Computed values

Au self-diffusion along the symmetric Σ5 [001] tilt boundary with (310) boundary plane in fcc Au
functional: RPBE
remark: the same calculation in r2SCAN missed its lab check; may depend on the cell's width
migration activation energy of Au monovacancies along [1$\bar{3}$0]: 0.32 eV